Calculated properties

hydroxyl-terminated α-Al2O3(0001) at a bridging OH coverage of 15.3 nm⁻², Ga atom (in C4H10Ga; bonded to 2 C, and to 2 O of the surface) of the adsorbed product of the step O-H* + GaEt3 → O-GaEt2* + C2H6, coverage 0.73 per nm² by r²SCAN+rVV10 (remark: the product may have lower forms) → shortest Ga–C bond length 1.98 Å, length of the longest gallium–carbon bond 2.02 Å